DFT results

formula  symmetry  system  functional  remark  log10 P (permeability in atoms/m/s, T = 100 °C)  log10 P (permeability in atoms/m/s, T = 400 °C)  log10 P (permeability in atoms/m/s, T = 800 °C)
ruthenium(IV) oxide (RuO2)  P42/mnm, #136  H_i migration, over-barrier hopping only, along [001], where transport is fastest, 1 bar H2 atmosphere, treated as an ideal dilute solution without compound formation  PBEsol + harmonic transition-state theory on rescaled r2SCAN geometries and vibrations  not checked against measurements; run without spin, though r2SCAN would give the crystal moments  11.8  15.2  16.9